Ca3In in P63/mmc by r²SCAN -> real part of the dielectric function at 633 nm -4.9, imaginary permittivity ε″ at 633 nm 14
hexagonal SnAgLa in P63mc, #186 by r²SCAN -> real part of the dielectric function at 633 nm 0.15, imaginary permittivity ε″ at 633 nm 22
Y6GaS4 in Cmcm by r²SCAN -> real part of the dielectric function at 633 nm -5.3, imaginary permittivity ε″ at 633 nm 12
tetragonal Sn3Pt12Nb in P4/mmm, #123 by r²SCAN -> real part of the dielectric function at 633 nm 15, imaginary permittivity ε″ at 633 nm 36
orthorhombic CuPdTi in Pnma, #62 by r²SCAN -> real part of the dielectric function at 633 nm 9.1, imaginary permittivity ε″ at 633 nm 20
hexagonal Sn3Rh2Y3 in P-62m, #189 by r²SCAN -> real part of the dielectric function at 633 nm -2.4, imaginary permittivity ε″ at 633 nm 16
tetragonal Cu2TlS2 in I4/mmm, #139 by r²SCAN -> real part of the dielectric function at 633 nm 9.7, imaginary permittivity ε″ at 633 nm 1.6
tetragonal Al4CdPd5 in P4/mmm, #123 by r²SCAN -> real part of the dielectric function at 633 nm -8.7, imaginary permittivity ε″ at 633 nm 3.5
monoclinic Ag2PtPd3 in P21/m, #11 by r²SCAN -> real part of the dielectric function at 633 nm -11, imaginary permittivity ε″ at 633 nm 18
rhombohedral Rh12BaP6 in R-3m, #166 by r²SCAN -> real part of the dielectric function at 633 nm 4.3, imaginary permittivity ε″ at 633 nm 18
cubic Nb3ZnBa4O12 in Im-3m, #229 by r²SCAN -> real part of the dielectric function at 633 nm 4.1, imaginary permittivity ε″ at 633 nm 0.15
Sr2MgPt in Cmcm by r²SCAN -> real part of the dielectric function at 633 nm -6.9, imaginary permittivity ε″ at 633 nm 9.5